First-principles data

CoNi2Pd [No. 123], (001) plane strained biaxially by +2%, remaining dimensions unchanged; DFT (PBEsol); average nearest-neighbor distance 2.492 Å; shortest Co nearest-neighbour distance 2.451 Å; maximum first-shell Co–neighbour separation r_max 2.614 Å
W8Pt [No. 139]; DFT (PBEsol); c33 461.6 GPa; c44 124.2 GPa; ν (Hill average) 0.345; longitudinal acoustic velocity (polycrystalline average) 4.840 km s⁻¹; transverse sound velocity vt of the polycrystalline aggregate 2.354 km s⁻¹; θD from elastic constants 314.4 K
Zr4N3 [No. 65]; DFT (PBEsol); cell volume per atom 13.5 Å³ per atom
Cu2ZnSiS4 [Pmn21], +4.5% uniaxial strain along [010]; DFT-LDA; calculated Eg 1.29 eV; vs measured: unstrained Cu2ZnSiS4 (wurtz-stannite, Pmn21): band gap = 2.99 eV (indirect, E perpendicular to c, extrapolated to 0 K)
chalcopyrite AgInS2 [I-42d]; PBE0-1/3; calculated Eg 2.79 eV; vs measured: band gap = 1.9 eV (chalcopyrite)
Nb5Se3S [No. 8]; MACE-MPA-0 (machine-learned potential); lowest zone-center optical phonon frequency (negative if imaginary) 79.30 cm⁻¹
Sr4In2P [I41/amd]; MACE-MPA-0 (machine-learned potential); E_form -0.50 eV per atom
LiAgC2 [P-6m2], +1.5% biaxial strain in the (0001) plane; HSE06 hybrid DFT; average electron effective mass 0.36 m₀
V3NbCo2 [No. 123]; SevenNet-l3i5 (machine-learned potential); c11 221.6 GPa; c12 222.0 GPa; c13 210.3 GPa; c33 237.1 GPa; c44 59.93 GPa
Ir3Ge7-type Mo3Sb7, -2% uniaxial deformation along [001]; r2SCAN meta-GGA; cell volume per atom 22.1 Å³ per atom
EuIr2Sb2 [No. 139]; DFT (PBEsol); D(E) averaged from about 0.2 eV below to about 0.2 eV above EF 0.666 states/eV per atom; spin polarisation near the Fermi level 31.39 %; maximum atom-resolved spin moment 6.590 μB
AgNCO [Cm]; r2SCAN+D3(BJ); ρ 4.511 g/cm³; average nearest-neighbor distance 1.438 Å; unit-cell parameter a 6.774 Å; b 11.94 Å; unit-cell parameter c 5.606 Å; lattice angle β of the conventional cell 103.2 deg